Simulation summary

compound	space group	theory	remark	calculated onset energy in excess of the band gap Eg [eV]	absorption threshold for vertical transitions at α = 10 μm⁻¹ [eV]	absorption coefficient at 589 nm from direct transitions [per μm]	theoretical maximum power conversion efficiency of a 0.5 μm thick solar cell from direct absorption [%]
K2AgSnCl8	P-1	r2SCAN+rVV10 shifted to the HSE06 gap	-	0.05	1.69	2.1	21.6
SrFeRhO6	P312	r2SCAN+U shifted to the HSE06 gap	-	0.01	1.89	1.4	28.1
CsZn2In2F7	R32	r2SCAN shifted to the HSE06 gap	-	0.77	3.56	0.00	3.1
LaBi3Se6	P21/m	r2SCAN+rVV10 shifted to the HSE06 gap	-	0.22	2.32	4.4	23.8
Cs3InGa8	I-4m2	r2SCAN shifted to the HSE06 gap	-	0.21	0.92	51	14.9
C13H9BF2N2O	Cc	r2SCAN+rVV10 shifted to the HSE06 gap	-	0.00	2.36	0.00	15.5
NiAu2GeO4	P2/m	r2SCAN+U shifted to the HSE06 gap	-	1.63	2.97	0.59	12.0
Li2CrHf2S6	C2/m	r2SCAN shifted to the HSE06 gap	-	0.20	1.57	11	26.3
KPbSb	P63mc	r2SCAN+rVV10 shifted to the HSE06 gap	-	0.18	1.53	36	17.9
KZnPuSe3	Cmcm	r2SCAN+rVV10 shifted to the HSE06 gap	-	0.58	2.74	0.00	10.1
C21H15BrN2S	P-1	r2SCAN+rVV10 shifted to the HSE06 gap	-	0.05	2.93	0.00	5.1
InSbS4	P2/m	r2SCAN+rVV10 shifted to the HSE06 gap	-	0.48	2.24	9.0	19.1
BaSeS3	Pnma	r2SCAN+rVV10 shifted to the HSE06 gap	-	0.29	3.13	0.00	9.8
SbI3Br2Cl6	P-1	r2SCAN+rVV10 shifted to the HSE06 gap	-	0.10	2.80	0.00	15.6
CsCdFe2Cl8	P-1	r2SCAN+U+rVV10 shifted to the HSE06 gap	-	0.05	3.47	0.00	10.1
BaAg2SiTe3Se	Cm	r2SCAN+rVV10 shifted to the HSE06 gap	-	1.15	2.69	1.0	10.2
Y2Bi2O7	P21	r2SCAN shifted to the HSE06 gap	-	0.05	2.81	0.00	12.9
Na2WCl6	P21/c	r2SCAN+U+rVV10 shifted to the HSE06 gap	-	0.28	2.86	0.00	10.7
Na2Tl2P2S6	C2/m	r2SCAN+rVV10 shifted to the HSE06 gap	-	0.54	3.51	0.00	3.6
stannite Cu2MnSnS4	I-42m	r2SCAN shifted to the HSE06 gap	-	0.03	2.31	8.2	32.5
AgCu2F8	I222	r2SCAN shifted to the HSE06 gap	-	0.00	2.32	0.00	18.4
BaP2	Pc	r2SCAN+rVV10 shifted to the HSE06 gap	-	0.38	1.99	16	25.6
TlGeIBr2	Cm	r2SCAN+rVV10 shifted to the HSE06 gap	-	0.05	2.13	9.7	30.2
Na2PaMoO6	C2/m	r2SCAN shifted to the HSE06 gap	-	0.07	2.67	3.5	24.9
ZnGeSe2	P3m1	r2SCAN+rVV10 shifted to the HSE06 gap	-	0.25	2.13	7.2	20.8
MgV6O5F19	P1	r2SCAN+U+rVV10 shifted to the HSE06 gap	-	0.18	2.46	0.00	7.5
trimanganese tellurate (Mn3TeO6)	R-3	r2SCAN+U shifted to the HSE06 gap	-	0.65	4.30	0.00	3.5
Au7P10I	P-62m	r2SCAN shifted to the HSE06 gap	-	0.38	1.86	17	24.4
Li2Fe(PO4)2	P-1	r2SCAN+U shifted to the HSE06 gap	-	0.00	2.52	0.00	12.1
Rb2Pt(H2O2)(CN)4	C2/c	r2SCAN shifted to the HSE06 gap	-	0.00	2.61	0.00	10.7
NdGdS3	Cmcm	r2SCAN shifted to the HSE06 gap	4f levels left out	1.11	3.14	0.088	8.0
Sr5Al2As6	Pbam	r2SCAN+rVV10 shifted to the HSE06 gap	-	0.64	2.20	8.9	17.4